DFT results

Task: estimate the r2SCAN result for Si: silicon with 1 As and 1 B added, and 3 Si removed, structure b7c446.
Answer: energy relative to the starting structure -0.41 eV

Q: What does r2SCAN give for HfO2: monoclinic HfO2 with 1 Ag, 1 F and 1 H added, in charge state +2, structure a82b56?
A: The energy relative to the starting structure is -1.61 eV.